Ag$_5$BiSe$_4$ (P2/c)
functional: r2SCAN+D4
volume: 22 Å³/atom

Cu5Fe2Cr3O10 (C2/m)
functional: HSE06
formation energy: -1.5 eV/atom